Computed values

La2Zn2Ga [Cmmm] by r²SCAN -> ε″ (interband, 3 eV) 9.4, ε″ (interband, 5 eV) 8.0
La2NbRh4As3 [P-4m2] by r²SCAN -> ε″ (interband, 0.5 eV) 39, ε″ (interband, 0.75 eV) 29, ε″ (interband, 1 eV) 19, ε″ (interband, 1.25 eV) 20, ε″ (interband, 1.5 eV) 16, ε″ (interband, 2 eV) 17
Rb2Au2Pb [C2/c] by r²SCAN -> ε″ (interband, 0.5 eV) 25, ε″ (interband, 0.75 eV) 29, ε″ (interband, 1 eV) 23, ε″ (interband, 1.25 eV) 17, ε″ (interband, 1.5 eV) 13, ε″ (interband, 2 eV) 13
TiAsSe4 [C2/m] by r²SCAN+rVV10 -> ε″ (interband, 3 eV) 7.0, ε″ (interband, 5 eV) 13
Ag2Zn3Al7 [P2/m] by r²SCAN -> ε″ (interband, 3 eV) 9.6, ε″ (interband, 5 eV) 2.0
Zr10Zn3Bi3 [P-62m] by r²SCAN -> ε″ (interband, 3 eV) 11, ε″ (interband, 5 eV) 10
YScFe4 [F-43m] by r²SCAN -> ε″ (interband, 0.5 eV) 50, ε″ (interband, 0.75 eV) 35, ε″ (interband, 1 eV) 35, ε″ (interband, 1.25 eV) 26, ε″ (interband, 1.5 eV) 25, ε″ (interband, 2 eV) 24
Y3Rh7Zn2 [R-3m] by r²SCAN -> ε″ (interband, 3 eV) 14, ε″ (interband, 5 eV) 6.6
Ti5RhIr6 [Immm] by r²SCAN -> ε″ (interband, 0.5 eV) 63, ε″ (interband, 0.75 eV) 42, ε″ (interband, 1 eV) 30, ε″ (interband, 1.25 eV) 33, ε″ (interband, 1.5 eV) 34, ε″ (interband, 2 eV) 31
Ca2CuN2 [I4/mmm] by r²SCAN -> ε″ (interband, 3 eV) 3.5, ε″ (interband, 5 eV) 3.0
Co3Ge7 [Im-3m] by r²SCAN -> ε″ (interband, 3 eV) 24, ε″ (interband, 5 eV) 16
Hf2AlN [R-3m] by r²SCAN -> ε″ (interband, 3 eV) 17, ε″ (interband, 5 eV) 5.8